Calculated properties

When an O atom (bonded to 1 Al at 1.86 Å and 2 Hf at 2.03 to 2.08 Å; 3.1 Å from the defect's centre; 2.0 Å into the monoclinic HfO2(001) from the electrode's outer plane) at Si on Ti's site (in the electrode's outer plane) in a stack of Ti₃AlC(001)/m-HfO₂(001)/Ti₃AlC(001) MIM structure is calculated with r2SCAN ΔSCF (remark: atoms' shifts narrowly missed their lab check; one small model of the interface; atoms move off their sites; the stack's own moments are left out), the core-level O 1s binding-energy shift (relative to the same atom without the defect) is 0.11 eV.